| formula | space group | case | method | remark | substitution energy E$_{sub}$ [eV] |
|---|---|---|---|---|---|
| fluorite CaF$_2$ | - | Cl atom occupying a F lattice site, site fraction 1/32 | SevenNet-l3i5 (machine-learned potential) | - | 3.4 |
| Ag5Pb2O6 | P-31m | In substituting for Ag (3-fold site), 1 in 10 | PET-MAD-S 1.6 (machine-learned potential) | - | -1.5 |
| HfTiN$_2$ | No. 123 | C atom occupying a N lattice site (next to 2 Hf and 4 Ti), site fraction 1/16 | DFT (PBE) | doubtful: it includes the strain energy of another functional's geometry | 1.4 |
| Si$_3$GeO$_8$ | No. 65 | Ga atom occupying a Si lattice site (site 2 of 2), site fraction 1/6 | DFT-LDA | doubtful: it includes the strain energy of another functional's geometry | 4.7 |
| cubic Laves phase HfW$_2$ | - | Ti atom occupying a Hf lattice site, site fraction 1/8 | PET-OMAD-S (machine-learned potential) | - | 0.6 |
| zinc-blende GaSb | No. 216 | Hg atom occupying a Ga lattice site, site fraction 1/16 | PBE+D3(BJ) | doubtful: it includes the strain energy of another functional's geometry | 0.8 |
| CdZn$_2$S$_3$ | No. 156 | Cu atom occupying a Cd lattice site, site fraction 1/4 | WC | - | 1.1 |
| Zn$_2$Al$_5$ | No. 12 | Ga atom occupying a Zn lattice site, +1.5% equibiaxial strain in (001) ∥ cubic {311}, replacing 1 in every 10 | r2SCAN meta-GGA | doubtful: it includes the strain energy of another functional's geometry | 0.0 |
| Ag$_2$GaAlO$_4$ | No. 164 | Ge atom occupying a Ga lattice site, site fraction 1/4 | DFT (PBE) | doubtful: it includes the strain energy of another functional's geometry | 1.3 |
| SnGe$_5$Si$_2$ | No. 156 | Bi atom occupying a Sn lattice site, site fraction 1/4 | AM05 | doubtful: it includes the strain energy of another functional's geometry | 1.0 |
| OsSe2 | Pa-3 | S substituting for Se, 1 in 16 | PET-MAD-S 1.6 (machine-learned potential) | - | -0.2 |
| InAl$_2$As$_3$ | No. 156 | Mg atom occupying an Al lattice site (site 1 of 2), -1% equibiaxial strain in (0001) ∥ cubic {111}, replacing 1 in every 8 | AM05 | doubtful: it includes the strain energy of another functional's geometry | 0.6 |